An iron dopant on a carbon site in 3C-SiC [F4̄3m] was studied in r²SCAN, where its local magnetic moment on the Fe atom in charge state +1, within its PAW sphere equals 1.18 Bohr magnetons.

A Cl atom (bonded to Ti of the surface) of reacted TaCl5 (split into Cl4Ta (on Si and Ti) and Cl (on Ti)) on bare C54-TiSi2(001) (coverage 0.64 per nm²) was studied in r²SCAN ΔSCF on r²SCAN+rVV10 geometries (remark: not checked against measurements; the thin slab distorts; the surface is metastable, as it has a lower form; other products may be lower), where its Cl 2p3/2 binding energy plus the adsorbate-free surface's work function, minus the mean 2p3/2 binding energy of the inequivalent Cl atoms bonded to Ta in gaseous TaCl₅ equals -4.15 eV, its initial-state part of the Cl 2p3/2 shift (relative to Cl bonded to Ta in gaseous TaCl5, the mean over its unlike such atoms, after adding the adsorbate-free surface's work function) equals -1.95 eV and its final-state (screening) part of the Cl 2p3/2 shift (relative to Cl bonded to Ta in gaseous TaCl5, the mean over its unlike such atoms, after adding the adsorbate-free surface's work function) equals -2.20 eV.

an isolated Cl⁰–I⁰ atom pair (lowest-energy state found, separate α and β spatial orbitals) was studied in scalar-relativistic Hartree-Fock (remark: unlike r2SCAN's), where its Nα − Nβ at R = 0.3 Å equals 4 and its Nα − Nβ at R = 0.9 Å equals 0.00.

Within RPBE + dilute-defect thermodynamics, a nickel vacancy in Al₃Ni [Pnma] (remark: the same calculation in r2SCAN missed its lab check on diffusion in compounds) is found to have an effective formation energy at 300 °C in the stoichiometric crystal of 0.97 eV, an Arrhenius formation energy at 300 °C in Al-rich material (0.2 at.% excess Al) of 0.00 eV and an Arrhenius formation energy at 300 °C in Ni-rich material (0.2 at.% excess Ni) of 1.70 eV.

the gas-phase dissociative electron attachment e⁻ + HfCpBr3 → HfBr3⁻ + Cp was studied in ωB97M-V//ωB97X-D3(BJ) (remark: not checked against measurements), where its thermochemical threshold at 0 K equals 3.20 eV.

Within PBEsol on r²SCAN geometries, 1/2[11̄0](110) slip in TiC [Fm3̄m] (remark: not checked against measurements) is found to have an unstable stacking energy, atoms relaxed only perpendicular to the fault plane of 2627 mJ/m².

Within harmonic transition-state theory on rev-vdW-DF2, SiCl₂CH₃(ads) → SiClCH₃(ads) + Cl(ads) on the Co(0001) surface (remark: this method missed its lab check on barriers) is found to have a log₁₀ of the forward rate constant kf (s⁻¹) at 200 °C of 12.0, a log₁₀ of the forward rate constant kf (s⁻¹) at 300 °C of 12.0, a log₁₀ of the forward rate constant kf (s⁻¹) at 400 °C of 12.1 and a log10 of the site-normalized backward rate constant in s⁻¹ at unit coverages, 300 °C of 7.4.

Within r²SCAN, an O atom (bonded to 3 Ga at 1.85 to 1.92 Å) in non-crystalline InGaZnO₄ formed by cooling at 270 kelvin per picosecond (defect-free quenched configuration #2) (remark: such values missed their lab check; a learned potential made the glass) is found to have an oxygen-17 quadrupolar coupling C_Q of 5.74 MHz and an asymmetry parameter η of the electric field gradient tensor of 0.49.

the gas-phase dissociative electron attachment e⁻ + TaO2I → TaO2 + I⁻ was studied in r²SCAN-D4//ωB97X-D3(BJ) (remark: not checked against measurements), where its thermochemical threshold at 0 K equals 0.19 eV.

the surface reaction CCHCHCHC_ads → CHCHCHC_ads + C_ads at the Al/Sc-terminated (111) surface of Al₃Sc was studied in harmonic transition-state theory on RPBE//rev-vdW-DF2, where its log₁₀ of the forward rate constant kf (s⁻¹) at 200 °C equals -2.8, its log₁₀ of the forward rate constant kf (s⁻¹) at 300 °C equals 0.0 and its log₁₀ of the forward rate constant kf (s⁻¹) at 400 °C equals 1.9.

Within rev-vdW-DF2, the reaction H₂* + I* → HI* + H* on Si-terminated TaSi₂(101̄2) (remark: this method missed its lab check; the surface itself rearranges) is found to have a reaction barrier referenced to the separately adsorbed reactants of 1.35 eV.

Within r²SCAN+rVV10//rev-vdW-DF2, the reaction CH3CH2CH2CH3* → CH3CH2CH2CH2* + H* on Ru(10-15) (remark: the same calculation in rev-vdW-DF2 missed its lab check) is found to have an Ea from the adsorbed reactant of 0.49 eV and a transition-state energy referenced to the vapor-phase reactant of -0.58 eV.

the reaction HBr + Ga(OH)₂(SbH₂)(H₂O) → GaBr(OH)₂(H₂O) + SbH₃ in aqueous solution (undissociated species, c = 1 mol/L, pure H2O as implicit solvent only) was studied in r²SCAN-D4/SMD//B3LYP-D4 (remark: checked against only a few measurements), where its free-energy change ΔG from reactants to products at 25 °C equals -71.7 kJ mol⁻¹.

SiH(NMe2)3 adsorbed on Ge(100)-(2×1), with one Cl on each dimer atom (intact molecule, surface coverage 0.78 nm^-2) was studied in r²SCAN+rVV10 (remark: not checked against measurements; the gap nearly closes, so it's sensitive to the cell and method), where its electronic adsorption energy ΔE_ads, exothermic negative equals -0.51 eV.

Within r²SCAN, non-defect O atom near the interface of a-In₃GaZn₂O₈ with an a-HfO₂ overlayer (1.6 Å into the amorphous In3GaZn2O8 from interface 2, total charge +1, reaction: O-H → H on another O, sought towards the channel's middle) (remark: one path at one site in one model; the end is hardly a minimum; the products have a lower arrangement; not checked against measurements) is found to have an Ea,rev of 0.00 eV.

iPr-dad adsorbed on Si-terminated CoSi2(111) (iPr-dad: 1,4-diisopropyl-1,4-diazabutadiene) was studied in RPBE//rev-vdW-DF2 (remark: the same calculation in rev-vdW-DF2 missed its lab check), where its adsorbate binding energy (negative = attractive) equals -0.26 eV and its formation energy (gas-phase references: CH₄, NH₃, H₂) equals 9.34 eV.

dissociative ionization of gaseous Fe(OH)₂ by electron impact to give Fe(OH) + OH⁺ + 2 e⁻ was studied in B2GP-PLYP-D3(BJ)//ωB97X-D3(BJ) (remark: not checked against measurements; a ground state's spin is unsure), where its thermochemical threshold at 0 K equals 17.48 eV.

Within harmonic transition-state theory on rev-vdW-DF2, the surface reaction CH₃C(C)CH₃(ads) + O(ads) → CH₃C(C)CH₂(ads) + OH(ads) on Mo(110) (remark: this method missed its lab check on barriers) is found to have a log₁₀(k1/s⁻¹), forward step, per site with θ = 1 for each adsorbed reactant, T = 200 °C of 0.7, a log₁₀(k1/s⁻¹), forward step, per site with θ = 1 for each adsorbed reactant, T = 300 °C of 2.8, a log₁₀(k1/s⁻¹), forward step, per site with θ = 1 for each adsorbed reactant, T = 400 °C of 4.3 and a log10 of the site-normalized backward rate constant in s⁻¹ at unit coverages, 300 °C of 7.1.

Within ωB97M-V//r²SCAN+rVV10, SiCl₂ on fluorinated monoclinic HfO₂(1̄11) with 18.3 F/nm² (intact molecule, surface coverage 0.76 nm^-2) (remark: not checked against measurements; the surface is metastable, as it has a lower form) is found to have an electronic adsorption energy ΔE_ads, exothermic negative of -0.59 eV.

Within r²SCAN+rVV10, the reaction O-Hf(NEtMe)3* + MeOH → O-Hf(NEtMe)2(OMe)* + HNEtMe (co-reactant's ligand exchange; following O-H* + Hf(NEtMe)4 → O-Hf(NEtMe)3* + HNEtMe; the grafted Hf is bonded to one O and one OH of the surface) on α-cristobalite SiO2(101) with 4.9 single silanols per nm² (1.63 nm² cell) (remark: this method missed its lab check on barriers; a barrierless path may exist) is found to have an activation energy from the adsorbed state of 0.22 eV, a saddle-point energy relative to the separated reactants of -0.69 eV, a ΔE‡_rev (adsorbed products) of 0.38 eV and an overall barrier height, largest energy difference between any state and a later, higher one, counting desorption of 0.73 eV.

Within HISS, oxygen vacancy (V_O) in amorphous indium zinc oxide with In:Zn = 1:2 (remark: a learned potential made the glass; not checked against measurements; only 12 of 28 sites gave a value; in r2SCAN it would probably ionise first at most sites; a larger cell would probably lower r2SCAN's barrier at most sites) is found to have a site-to-site spread (SD) of the lowest single-jump vacancy barrier, q = 0 of 0.86 eV.

the vapor-phase ligand metathesis of MoOF₄ with Al(CH₃)₂Cl giving MoOClF₃ and Al(CH₃)₂F was studied in collision-limit rate theory on PW6B95-D3(BJ)//ωB97X-D3(BJ) (remark: not checked against measurements; no saddle was found, and the real rate may be far lower), where its log10 k∞ at 100 °C (upper limit, k∞ in cm³ molecule⁻¹ s⁻¹) equals -9.6, its log10 k∞ at 200 °C (upper limit, k∞ in cm³ molecule⁻¹ s⁻¹) equals -9.5, its log10 k∞ at 300 °C (upper limit, k∞ in cm³ molecule⁻¹ s⁻¹) equals -9.5 and its log10 k∞ at 400 °C (upper limit, k∞ in cm³ molecule⁻¹ s⁻¹) equals -9.4.

Within DD-RSH-CAM, a hafnium dopant on an aluminum site in wurtzite AlN [P6₃mc] (remark: spin-orbit coupling matters here, and is left out; less sure for a partly filled d or f shell; a charge may not be stable; a lower state may be missing; this method missed its lab check) is found to have an E(-/2-) - E_VBM of 6.30 eV and an E_CBM - E(-/2-) of 0.10 eV.

Within r²SCAN+rVV10, Ti (single atom) / free-standing 1L h-BN with one V_B (at the site where it adsorbs) (remark: this method missed its lab check) is found to have a perpendicular distance from the mid-plane of the sheet of 1.17 Å.